MoVHfC2 in R3m, rhombohedral was studied in LDA, where its calculated band gap equals 0.00 eV.